ErCrO4 (space group I4122)
functional: r2SCAN+U
remark: 4f levels left out
ΔE_hull: 0.0 meV atom⁻¹
density ρ: 6.12 g/cm³
net magnetic moment excluding 4f moments: 1 μB per formula unit

Ba2MnO8P2 (space group P21/c, monoclinic)
functional: r2SCAN+U
ΔE_hull: 0.0 meV atom⁻¹
density ρ: 4.42 g/cm³

Ge2MgTe3 (space group Immm, orthorhombic)
functional: r2SCAN+rVV10
ΔE_hull: 61 meV atom⁻¹
E_coh: 3.24 eV/atom
density ρ: 5.82 g/cm³
formation energy per atom including spin-orbit coupling: -0.320 eV/atom

Bi2O10STe2 (space group C2/c, monoclinic)
functional: r2SCAN
ΔE_hull: 0.0 meV atom⁻¹
E_coh: 4.04 eV/atom
density ρ: 6.41 g/cm³
formation energy per atom including spin-orbit coupling: -1.263 eV/atom